DFT results

1. orthorhombic SrMg5Sn2 intermetallic in Immm: r2SCAN N(EF) 0.28 per eV per atom
2. monoclinic Sr3Mg2Ag4 intermetallic in C2/m: r2SCAN N(EF) 0.54 per eV per atom
3. cubic Pd3HgH (palladium mercury hydride) in Pm-3m: r2SCAN N(EF) 0.61 per eV per atom
4. U2TiS5 in Pnma: r2SCAN N(EF) 0.23 per eV per atom
5. Zr10GaSb6 in P-31m: r2SCAN N(EF) 0.49 per eV per atom
6. orthorhombic CaPtIn4 intermetallic in Cmcm: r2SCAN N(EF) 0.30 per eV per atom
7. tetragonal LaMg5Ru2 intermetallic in P42/ncm: r2SCAN N(EF) 0.42 per eV per atom
8. tetragonal Sr2ZrIr4Ge3 (strontium zirconium iridium germanide) in P-4m2: r2SCAN N(EF) 0.48 per eV per atom
9. monoclinic Ba8NiPdAu2 intermetallic in P2/m: r2SCAN N(EF) 0.55 per eV per atom
10. monoclinic Hf2V2C3 (hafnium vanadium carbide) in C2/m: r2SCAN N(EF) 0.37 per eV per atom
11. cubic Cr4SnSe8 (chromium tin selenide) in F-43m: r2SCAN N(EF) 0.14 per eV per atom
12. orthorhombic ZnAl5 intermetallic in Amm2: r2SCAN N(EF) 0.37 per eV per atom
13. monoclinic IrPd3Ge4 (iridium palladium germanide) in Pm: r2SCAN N(EF) 0.24 per eV per atom
14. orthorhombic NiHfTe2 (nickel hafnium telluride) in Cmce: r²SCAN+rVV10 N(EF) 0.17 per eV per atom
15. tetragonal Fe4Ni15Sn intermetallic in P4/mmm: r2SCAN N(EF) 0.57 per eV per atom
16. Ca2Pd3As2 in C2/m: r2SCAN N(EF) 0.44 per eV per atom
17. Ca2NiIr4P3 in P-4m2: r2SCAN N(EF) 0.50 per eV per atom
18. V2MoMn3 in P4/mmm: r2SCAN N(EF) 0.81 per eV per atom
19. orthorhombic TaVMo14 intermetallic in Cmmm: r2SCAN N(EF) 0.48 per eV per atom
20. monoclinic Ca3Ni4Zn2 intermetallic in C2/m: r2SCAN N(EF) 0.47 per eV per atom
21. tetragonal Ca2MgPt4Si3 (calcium magnesium platinum silicide) in P-4m2: r2SCAN N(EF) 0.49 per eV per atom
22. MnCo2 in Cmmm: r2SCAN N(EF) 0.24 per eV per atom
23. tetragonal SrPdAuAl2 intermetallic in P4/nmm: r2SCAN N(EF) 0.52 per eV per atom
24. rhombohedral Ba2CaGa2 intermetallic in R-3m: r2SCAN N(EF) 0.46 per eV per atom